r2SCAN+rVV10 gives Mg2In2Se4S [P-3m1] (at 300 K) an upper cut-off frequency enclosing 50% of the integrated spectral thermal conductivity κ(ω) for 100 nm grains of 54 cm^-1 and an upper cut-off frequency enclosing 90% of the integrated spectral thermal conductivity κ(ω) for 100 nm grains of 87 cm^-1. r²SCAN gives Sr2Mn3Sb2O2 [I4/mmm] (at 600 K) an upper cut-off frequency enclosing 50% of the integrated spectral thermal conductivity κ(ω) for 100 nm grains of 64 cm^-1 and an upper cut-off frequency enclosing 90% of the integrated spectral thermal conductivity κ(ω) for 100 nm grains of 202 cm^-1.